KMnCuAs2 (I-4m2) / r2SCAN meta-GGA / on-site magnetic moment m_Mn 3.50 Bohr magnetons / on-site magnetic moment m_Cu -0.13 Bohr magnetons / on-site magnetic moment m_As -0.18 Bohr magnetons
Ra2EuRhO6 (Fm-3m) / r2SCAN meta-GGA / on-site magnetic moment m_Eu 6.05 Bohr magnetons / on-site magnetic moment m_Rh -0.95 Bohr magnetons / on-site magnetic moment m_O -0.17 Bohr magnetons
Fe₄NbP₂ (P4₂/mnm, No. 136) / r2SCAN meta-GGA / on-site magnetic moment m_Nb 0.08 Bohr magnetons / on-site magnetic moment m_Fe 2.26 Bohr magnetons / on-site magnetic moment m_P -0.06 Bohr magnetons
AuTh (Cmcm, No. 63) / r2SCAN meta-GGA / on-site magnetic moment m_Th 0.16 Bohr magnetons
Co₂P₅O₁₆ (P2/c, No. 13) / r2SCAN+U / on-site magnetic moment m_Co 0.14 Bohr magnetons
MnPtCuGa (F-43m) / r2SCAN meta-GGA / on-site magnetic moment m_Mn 3.90 Bohr magnetons / on-site magnetic moment m_Pt 0.14 Bohr magnetons / on-site magnetic moment m_Ga -0.04 Bohr magnetons
Zn₂EuGe₂ (I4/mmm, No. 139) / r2SCAN meta-GGA / on-site magnetic moment m_Eu 6.86 Bohr magnetons
SrAg2BiF8 (P-1) / r2SCAN meta-GGA / on-site magnetic moment m_Ag 0.33 Bohr magnetons
CuNi₉Ge₂ (P4/mmm, No. 123) / r2SCAN meta-GGA / on-site magnetic moment m_Cu 0.04 Bohr magnetons
EuPO₄ (europium(III) phosphate) (P2₁/c, No. 14) / r2SCAN meta-GGA / on-site magnetic moment m_Eu 6.01 Bohr magnetons
RbCo2CrCl8 (R-3) / r2SCAN+U+rVV10 / on-site magnetic moment m_Co 2.55 Bohr magnetons / on-site magnetic moment m_Cr -2.72 Bohr magnetons
Mn₂CoTe₄ (C2/m, No. 12) / r2SCAN meta-GGA / on-site magnetic moment m_Co 1.49 Bohr magnetons / on-site magnetic moment m_Mn 4.05 Bohr magnetons